Calculated properties

Task: estimate the r2SCAN result for HfN4ScZr2 in P2/m.
Answer: nearest neighbours (Hf–N) 2.25 Å, nearest neighbours (Sc–N) 2.25 Å and nearest neighbours (Zr–N) 2.29 Å

Q: What does r2SCAN give for CuF5Ru in Imm2?
A: The nearest neighbours (Cu–F) is 1.89 Å and the nearest neighbours (Ru–F) is 1.94 Å.

Q: What does r²SCAN+rVV10 give for Cs2La2STe3 in P3m1?
A: The nearest neighbours (La–S) is 2.98 Å, the nearest neighbours (La–Te) is 3.22 Å, the nearest neighbours (Cs–S) is 3.62 Å and the nearest neighbours (Cs–Te) is 3.77 Å.

Task: estimate the r2SCAN result for LaNRh in P42/mmc.
Answer: nearest neighbours (Rh–N) 1.92 Å and nearest neighbours (La–N) 2.66 Å